Calculated properties

MoSeTe [P6<sub>3</sub>mc], at 8 gigapascals
functional: MS2
m<sub>e</sub>*: 0.40 m0